Simulation summary

* bismuth(III) telluride (Bi2Te3) (space group P-3m1): HSE06 with spin-orbit coupling band gap by HSE06 with spin-orbit coupling 0.18 eV, inversion energy by HSE06 (negative if inverted) -0.32 eV, topological band gap by HSE06 0.18 eV
* PoTe (space group Cmcm): rev-vdW-DF2 formation energy 0.01 eV/atom
* GaInAu2Te4 (space group I222): hybrid DFT (HSE06) theoretical least direct gap 1.19 eV
* ScSeS (space group P-1): Boltzmann equation in the hybrid HSE06 share of the lattice thermal conductivity that is tunnelling between modes at 300 K by the Boltzmann equation in HSE06 6.49 %, ratio of the lattice thermal conductivity in HSE06 at 300 K in the best direction to that in the worst 1.6, lattice thermal conductivity in HSE06 at 300 K in the worst direction 1.96 W/(m K), mean width of the phonons, as a share of their frequency, in HSE06 at 300 K 2.8 %, mean lattice thermal conductivity at 300 K by the Boltzmann equation in HSE06 2.69 W/(m K)
* Au9Na7S8(001) surface (space group C2): DFT-PBEsol surface energy 0.22 J/m2
* TiTa2Re2 (space group I4/mmm), (107) surface: DFT-PBEsol surface energy 3.25 J/m2
* BeZr3B5(30-32) surface (space group P-62m): DFT (r2SCAN) work function 3.79 eV
* AlBeAsTe (space group P3m1): DFT (r2SCAN) formation energy -0.52 eV/atom
* V2FeO6 (space group C2/c), temperature: 300: Boltzmann equation in r2SCAN+U (remark: without scattering by spins) mean lattice thermal conductivity in r2SCAN+U at 300 K 1.23 W/(m K), lattice thermal conductivity in its worst direction at 300 K by the Boltzmann equation in r2SCAN+U 1.14 W/(m K), ratio of the best direction's lattice thermal conductivity to the worst's at 300 K by the Boltzmann equation in r2SCAN+U 1.12
* ScMg2CuTe4 (space group I-42m): DFT (r2SCAN) electronic permittivity by r2SCAN 6.73
* SnBa2SbO6(111) surface (space group Fm-3m): DFT (r2SCAN) work function 2.75 eV
* Hg8Te (space group P4/m): r2SCAN+rVV10 width of the hyperbolic range of photon energy 0.00 eV, chroma C* 3, lightness L* 82, redness a* 3, yellowness b* -1, least plasma energy over polarisations 4.49 eV